Within r²SCAN+rVV10 shifted to the HSE06 gap, BaNa2H4 [Cmcm, No. 63] is found to have a refractive index n (λ → ∞) of 1.80, a high-frequency relative permittivity of 3.24, a n(589 nm) of 1.86, a Δn (long-wavelength limit) of 0.048, a 589 nm birefringence of 0.052 and an Abbe number of 17. Within r²SCAN shifted to the HSE06 gap, IrMgSr3O6 [R-3c, No. 167] is found to have a refractive index n (λ → ∞) of 2.33, a high-frequency relative permittivity of 5.42, a Δn (long-wavelength limit) of 0.579, a 589 nm birefringence of 1.237, a direct-transition absorption onset at α = 1 × 10⁴ cm⁻¹ of 1.48 eV and a computed offset of the absorption onset above the band gap of 0.11 eV. Within r²SCAN shifted to the HSE06 gap, RuMg2Ag3O6 [C2/m, No. 12] is found to have a refractive index n (λ → ∞) of 2.56, a high-frequency relative permittivity of 6.57, a n(589 nm) of 3.13, a Δn (long-wavelength limit) of 0.207, a 589 nm birefringence of 0.680 and a direct-transition absorption onset at α = 1 × 10⁴ cm⁻¹ of 2.12 eV. Bi4As2S3 [P-3m1, No. 164] was studied in r²SCAN+rVV10 shifted to the HSE06 gap, where its refractive index n (λ → ∞) equals 5.23, its high-frequency relative permittivity equals 27.4, its n(589 nm) equals 7.57, its Δn (long-wavelength limit) equals 0.502, its 589 nm birefringence equals 0.326 and its direct-transition absorption onset at α = 1 × 10⁴ cm⁻¹ equals 1.17 eV. Na4PuO4 [C2/m] was studied in r²SCAN shifted to the HSE06 gap, where its refractive index n (λ → ∞) equals 1.78, its high-frequency relative permittivity equals 3.16, its n(589 nm) equals 1.84, its Δn (long-wavelength limit) equals 0.157, its 589 nm birefringence equals 0.209 and its direct-transition absorption onset at α = 1 × 10⁴ cm⁻¹ equals 2.65 eV. Cu4La4K2S9 [C2/m, No. 12] was studied in r²SCAN shifted to the HSE06 gap, where its refractive index n (λ → ∞) equals 2.44, its high-frequency relative permittivity equals 5.96, its n(589 nm) equals 2.66, its Δn (long-wavelength limit) equals 0.064, its 589 nm birefringence equals 0.096 and its direct-transition absorption onset at α = 1 × 10⁴ cm⁻¹ equals 2.59 eV. Within r²SCAN shifted to the HSE06 gap, Be2LaLiH8 [P-3, No. 147] is found to have a refractive index n (λ → ∞) of 1.95, a high-frequency relative permittivity of 3.81, a n(589 nm) of 2.02, a Δn (long-wavelength limit) of 0.004, a 589 nm birefringence of 0.014 and an Abbe number of 20. Within r²SCAN shifted to the HSE06 gap, In2LuLiF6 [Fm-3m, No. 225] is found to have a refractive index n (λ → ∞) of 1.87, a high-frequency relative permittivity of 3.49, a n(589 nm) of 1.93, an Abbe number of 18, a direct-transition absorption onset at α = 1 × 10⁴ cm⁻¹ of 4.20 eV and a computed offset of the absorption onset above the band gap of 0.20 eV. Within r²SCAN+rVV10 shifted to the HSE06 gap, InYS3 [P2_1/m, No. 11] is found to have a refractive index n (λ → ∞) of 2.28, a high-frequency relative permittivity of 5.22, a n(589 nm) of 2.41, a Δn (long-wavelength limit) of 0.036, a 589 nm birefringence of 0.054 and an Abbe number of 13. CrMgKF6 [P-31c, No. 163] was studied in r²SCAN+U shifted to the HSE06 gap, where its refractive index n (λ → ∞) equals 1.40, its high-frequency relative permittivity equals 1.97, its n(589 nm) equals 1.41, its Δn (long-wavelength limit) equals 0.014, its 589 nm birefringence equals 0.015 and its Abbe number equals 80. Within r²SCAN shifted to the HSE06 gap, Fe2AgSr2N3 [C2/c, No. 15] is found to have a refractive index n (λ → ∞) of 2.99, a high-frequency relative permittivity of 8.93, a n(589 nm) of 3.51, a Δn (long-wavelength limit) of 0.314, a 589 nm birefringence of 1.080 and a direct-transition absorption onset at α = 1 × 10⁴ cm⁻¹ of 1.52 eV. Within r²SCAN shifted to the HSE06 gap, chalcopyrite BeSiAs2 [I-42d, No. 122] is found to have a refractive index n (λ → ∞) of 3.06, a high-frequency relative permittivity of 9.34, a n(589 nm) of 3.35, a Δn (long-wavelength limit) of 0.004, a 589 nm birefringence of 0.001 and a direct-transition absorption onset at α = 1 × 10⁴ cm⁻¹ of 2.89 eV.